Calculated properties

r²SCAN predicts that Ca3Ag2Ga7 (space group R-3m) has an Ag–Ga nearest-neighbor distance of 2.69 angstrom, a Ga–Ga nearest-neighbor distance of 2.69 angstrom, a Ca–Ga nearest-neighbor distance of 3.19 angstrom and a Ca–Ag nearest-neighbor distance of 3.21 angstrom.
r²SCAN predicts that Au<sub>2</sub>Ca<sub>3</sub>Sb (space group P-3m1) has a Ca–Au nearest-neighbor distance of 2.96 angstrom and a Ca–Sb nearest-neighbor distance of 3.20 angstrom.
r2SCAN+rVV10 predicts that Bi<sub>4</sub>Pt<sub>3</sub>RhSr<sub>2</sub> (space group P-4m2) has a Pt–Bi nearest-neighbor distance of 2.69 angstrom, a Rh–Bi nearest-neighbor distance of 2.73 angstrom and a Sr–Rh nearest-neighbor distance of 3.51 angstrom.
r²SCAN predicts that Fr2CdFe(CN)6 (space group Fm-3m) has a C–N nearest-neighbor distance of 1.17 angstrom, a Fe–C nearest-neighbor distance of 1.88 angstrom, a Cd–N nearest-neighbor distance of 2.32 angstrom and a Fr–N nearest-neighbor distance of 3.81 angstrom.
r²SCAN predicts that Zn<sub>4</sub>Pd<sub>15</sub>Cr (space group P4/mmm) has a Pd–Zn nearest-neighbor distance of 2.73 angstrom, a Cr–Pd nearest-neighbor distance of 2.74 angstrom and a Pd–Pd nearest-neighbor distance of 2.74 angstrom.
r2SCAN+U predicts that double perovskite NbCoSr<sub>2</sub>O<sub>6</sub> (space group Fm-3m) has a Co–O nearest-neighbor distance of 1.91 angstrom, a Nb–O nearest-neighbor distance of 1.97 angstrom and a Sr–O nearest-neighbor distance of 2.75 angstrom.
r2SCAN+rVV10 predicts that TiCr<sub>2</sub>Rb<sub>2</sub>Te<sub>6</sub> (space group C2/m) has a Cr–Te nearest-neighbor distance of 2.75 angstrom, a Ti–Te nearest-neighbor distance of 2.78 angstrom and a Rb–Te nearest-neighbor distance of 3.60 angstrom.
r²SCAN predicts that In<sub>5</sub>Zr (space group Cm) has an In–In nearest-neighbor distance of 3.06 angstrom and a Zr–In nearest-neighbor distance of 3.10 angstrom.
r²SCAN gives K2NaGa3F12 (space group R-3m) a Ga–F nearest-neighbor distance of 1.83 angstrom, a Na–F nearest-neighbor distance of 2.38 angstrom and a K–F nearest-neighbor distance of 2.67 angstrom.
r²SCAN predicts that CuPbAg<sub>2</sub>F<sub>8</sub> (space group P-1) has a Cu–F nearest-neighbor distance of 1.89 angstrom, an Ag–F nearest-neighbor distance of 2.11 angstrom and a Pb–F nearest-neighbor distance of 2.39 angstrom.
r²SCAN gives La4Ni2Zn3 (space group C2/m) a Ni–Zn nearest-neighbor distance of 2.58 angstrom, a Zn–Zn nearest-neighbor distance of 2.62 angstrom and a La–Ni nearest-neighbor distance of 2.76 angstrom.
r²SCAN predicts that NpPb<sub>2</sub>AgO<sub>8</sub> (space group C2/m) has a Np–O nearest-neighbor distance of 1.88 angstrom, an Ag–O nearest-neighbor distance of 2.07 angstrom and a Pb–O nearest-neighbor distance of 2.17 angstrom.